Simulation summary

wolfram (Im3̄m), freestanding 0.73-nm-thick (111)-oriented thin film, number of atomic layers N = 8; PBEsol + non-self-consistent spin-orbit coupling on rescaled r2SCAN geometries (remark: functionals differ widely on its moments); N(E_F) 1.43 states/(eV atom)
formation of CH₃* and OH* from CH₃OH* on (101̄1)-oriented hexagonal MoSi₂ with a terminating Si layer; harmonic transition-state theory on rev-vdW-DF2 (remark: this method missed its lab check on barriers; a structure isn't fully relaxed); base-10 logarithm of the forward reaction rate constant in s⁻¹ at 200 °C 5.1; base-10 logarithm of the forward reaction rate constant in s⁻¹ at 300 °C 6.7; base-10 logarithm of the forward reaction rate constant in s⁻¹ at 400 °C 7.8; log10 of the backward rate constant in site⁻¹ s⁻¹ at 300 °C and unit coverages -8.6; log₁₀ of the surface reaction probability per collision from the gas phase at 300 °C -4.7